Simulation summary

When triclinic In3GaBi4S4 (#1) is calculated with BEEF-vdW, the hole mass (harmonic mean over directions) is 0.230 m_e and the energy of mixing from InBiS and GaBiS in the C2/m structure is 0.884 meV/atom. When In3Ga3Al2As8 (R3m) is calculated with r2SCAN, the hole mass (harmonic mean over directions) is 0.147 m_e. When triclinic Li2MgSiSe3S (#1) is calculated with r2SCAN, the hole mass (harmonic mean over directions) is 1.133 m_e. When rhombohedral ZnSiO3 (#155) is calculated with PBEsol (remark: doubtful), the hole mass (harmonic mean over directions) is 1.278 m_e. When CsBaP (P4/nmm) is calculated with PBEsol, the hole mass (harmonic mean over directions) is 1.091 m_e, the shear modulus (Hill average) is 7.85 GPa, the Young's modulus (Hill average) is 20.77 GPa, the elastic constant C11 is 30.63 GPa and the elastic constant C12 is 20.01 GPa. We ran PBEsol on triclinic MgGa2S3Se (#1) and found that its hole mass (harmonic mean over directions) is 0.581 m_e. We ran SCAN+rVV10 on rhombohedral Al6WO12 (#148) and found that its hole mass (harmonic mean over directions) is 1.000 m_e. When rhombohedral SbScO3 (#160) is calculated with r2SCAN (remark: doubtful), the hole mass (harmonic mean over directions) is 1.730 m_e. We ran optPBE-vdW on monoclinic H2AlCoO4 (#8) (remark: doubtful) and found that its hole mass (harmonic mean over directions) is 4.705 m_e. When Na2Al2S3Te (C2) is calculated with r2SCAN (remark: doubtful), the hole mass (harmonic mean over directions) is 1.736 m_e. When tetragonal MgCdZn2Te4 (#121) is calculated with MGGAC, the hole mass (harmonic mean over directions) is 0.365 m_e. We ran r2SCAN on orthorhombic FrRbKNaOBr2 (#44) (remark: doubtful) and found that its hole mass (harmonic mean over directions) is 2.652 m_e. We ran r2SCAN on MgGaAlS3Te (P1) (remark: doubtful) and found that its hole mass (harmonic mean over directions) is 1.417 m_e. When BeLiVO4 (I-4) is calculated with r²SCAN+D3(BJ) (remark: doubtful), the hole mass (harmonic mean over directions) is 5.265 m_e. We ran r2SCAN on monoclinic Cu4TiTeS3 (#8) (remark: doubtful) and found that its hole mass (harmonic mean over directions) is 0.992 m_e. We ran TASK on RbNaLi2S2 (P4mm) (remark: doubtful) and found that its hole mass (harmonic mean over directions) is 1.315 m_e. When rhombohedral ZnAlSbTe (#160) is calculated with LDA, the hole mass (harmonic mean over directions) is 0.192 m_e. We ran LDA on Ba2TeI2 (R-3m) and found that its hole mass (harmonic mean over directions) is 0.738 m_e. When KPbIrH6 (P3m1) is calculated with PBEsol+SOC, the hole mass (harmonic mean over directions) is 1.179 m_e. We ran PBEsol on Cs2BiOF5 (I4mm) (remark: doubtful) and found that its hole mass (harmonic mean over directions) is 3.490 m_e. We ran PBEsol on CsLiTa2O6 (Pmm2) (remark: doubtful) and found that its hole mass (harmonic mean over directions) is 2.102 m_e, its shear modulus (Hill average) is 69.69 GPa, its Young's modulus (Hill average) is 174.5 GPa, its Poisson's ratio (Hill average) is 0.252, its longitudinal speed of sound in a polycrystal is 5.295 km/s and its transverse speed of sound in a polycrystal is 3.050 km/s. When TlNaTeBr4Cl2 (C2) is calculated with rSCAN, the hole mass (harmonic mean over directions) is 1.207 m_e. When Bi3InS6 (R3m) is calculated with r²SCAN+D4, the hole mass (harmonic mean over directions) is 1.007 m_e. When monoclinic Hf2ZrN4 (#12) is calculated with PBEsol (remark: doubtful: two programs disagree under PBEsol), the hole mass (harmonic mean over directions) is 0.988 m_e. When tetragonal Li2Mg2SbBi (#99) is calculated with PBEsol, the hole mass (harmonic mean over directions) is 0.283 m_e, the shear modulus (Hill average) is 14.65 GPa, the Young's modulus (Hill average) is 37.50 GPa, the elastic constant C11 is 70.54 GPa and the elastic constant C12 is 1.83 GPa. When tetragonal Cs2POF5 (#107) is calculated with AM05 (remark: doubtful), the hole mass (harmonic mean over directions) is 3.582 m_e. When cubic Ba2ScAsO6 (#225) is calculated with PBEsol (remark: doubtful), the hole mass (harmonic mean over directions) is 1.204 m_e. We ran HSE06 on monoclinic Li2ZnSnS2Se2 (#5) and found that its hole mass (harmonic mean over directions) is 0.565 m_e. We ran PBEsol on triclinic InGaAlBAsN3 (#1) (remark: doubtful) and found that its hole mass (harmonic mean over directions) is 0.639 m_e. When tetragonal MgZnGeSe4 (#82) is calculated with WC, the hole mass (harmonic mean over directions) is 0.288 m_e. When tetragonal Tl4Cu3AgS4 (#121) is calculated with r²SCAN+rVV10, the hole mass (harmonic mean over directions) is 0.604 m_e and the highest zone-centre vibration of the computed cell is 270.5 cm⁻¹. When monoclinic Na2CaHfTe4 (#10) is calculated with revTPSS, the hole mass (harmonic mean over directions) is 0.281 m_e.